Calculated properties

In3BN2P2 (P-4m2) was studied in PBEsol+D3, where its density of electronic states g(E) within roughly 0.2 eV on either side of the Fermi level equals 0.116 states/eV per atom. HfTi2O (Cmmm) was studied in r2SCAN+SOC, where its density of electronic states g(E) within roughly 0.2 eV on either side of the Fermi level equals 0.472 states/eV per atom. YHf2Rh3 (P4/mmm) was studied in BEEF-vdW, where its density of electronic states g(E) within roughly 0.2 eV on either side of the Fermi level equals 0.826 states/eV per atom. Ti2Ge (I4/mmm) was studied in rSCAN, where its density of electronic states g(E) within roughly 0.2 eV on either side of the Fermi level equals 0.596 states/eV per atom and its mean magnitude of the group velocity on the Fermi surface equals 2.329 10⁵ m/s. SnY3C (Pm-3m) was studied in HISS, where its density of electronic states g(E) within roughly 0.2 eV on either side of the Fermi level equals 0.417 states/eV per atom. Within BLYP, HfOsP (P-62m) is found to have a density of electronic states g(E) within roughly 0.2 eV on either side of the Fermi level of 0.584 states/eV per atom. ordered Mg0.5Zn0.5Au (P4/mmm) was studied in WC, where its density of electronic states g(E) within roughly 0.2 eV on either side of the Fermi level equals 0.255 states/eV per atom. Within WC, BaPdZn2 (R-3m) is found to have a density of electronic states g(E) within roughly 0.2 eV on either side of the Fermi level of 0.630 states/eV per atom and a mean magnitude of the group velocity on the Fermi surface of 4.775 10⁵ m/s.